Computed values

formula & symmetry & system & method & result & measured \\
\hline
MgCdTeSe & Cc, monoclinic & - & SCAN+rVV10 & directional harmonic mean hole mass ⟨1/m$_{h}$*⟩⁻¹ 0.379 m0 & - \\
Sc$_{2}$IrAg & Fm$\bar{3}$m, cubic & neutral point defect v$_{Ag}$, 32-atom cell & r²SCAN & average displacement of first-nearest-neighbor atoms away from the defect site -0.096 Å; largest displacement of a host atom 0.096 Å & - \\
BaAs$_{3}$ & C2/m, monoclinic & - & MACE-MPA-0 (machine-learned potential) & volume per atom 28 Å3/atom & - \\
Co$_{2}$PtPdSi$_{2}$ & P4mm, tetragonal & point defect Fe$_{Co}$, 12.5% Fe & PBEsol & density of states N(E) averaged over approximately E$_{F}$ ± 0.4 eV 0.789 states/eV per atom; spin polarisation of the electronic states near the Fermi level -21.05 %; total spin magnetic moment of the cell 3.408 Bohr magnetons; largest atomic spin magnetic moment 1.992 Bohr magnetons & - \\
K$_{3}$TiNb$_{2}$O$_{9}$ & P$\bar{3}$m1, trigonal & - & HISS & density of states N(E) averaged over approximately E$_{F}$ ± 0.4 eV 0.319 states/eV per atom & - \\
gamma-Ti$_{3}$O$_{5}$ & C2/c, monoclinic & point defect S$_{O}$ (site 1 of 3), 1 in 20 & SevenNet-l3i5 (machine-learned potential) & energy of substitution 4.0 eV & - \\
IrPd2Te6 & P-31m & - & r²SCAN & density of states N(E) averaged over approximately E$_{F}$ ± 0.2 eV 0.355 states/eV per atom & - \\
(311) alpha-CaF$_{2}$ surface & - & 6.5 Å film & HSE06 & calculated E$_{g}$ 8.1 eV & bulk CaF2 (Fm-3m): band gap 11.92 eV \\
K$_{2}$NbCl$_{2}$Br$_{4}$ & C2/m, monoclinic & - & PBEsol+DMFT & largest screened d-shell local moment in the paramagnetic phase 0.931 Bohr magnetons; largest equal-time local magnetic moment of any d shell 1.640 Bohr magnetons & - \\
Zr$_{2}$Ir$_{3}$Ni$_{3}$ & Pmmm, orthorhombic & point defect Fe$_{Ir}$ (site 3 of 3), 16.7% Fe & PBEsol & density of states N(E) averaged over approximately E$_{F}$ ± 0.4 eV 0.801 states/eV per atom; spin polarisation of the electronic states near the Fermi level -18.49 %; total spin magnetic moment of the cell 3.418 Bohr magnetons; largest atomic spin magnetic moment 2.244 Bohr magnetons & - \\
ZrPb & Pnma & - & r²SCAN & a 7.632 Å; length of lattice vector b 4.452 Å; c-axis length 5.786 Å; ρ 10.08 g cm⁻³; mean nearest-neighbour (NN) spacing 2.967 Å; mean separation ⟨d⟩ between zirconium and its 5 closest neighbors 2.992 Å & - \\
Co$_{2}$Al$_{5}$ & P6$_{3}$/mmc, hexagonal & point defect Ru$_{Al}$ (next to 6 Al and 6 Co), 1 in 20 & MACE-MPA-0 (machine-learned potential) & energy of substitution 0.5 eV & - \\